rubidium lithium aluminum hydride Rb2LiAlH6 in #164, neutral F interstitial, 60-atom cell / DFT-LDA (remark: doubtful: the moment doesn't fit the electron count, so bands are partly filled on this k-mesh) / net spin moment of the cell 0.890 μB / largest spin moment on one atom 0.078 μB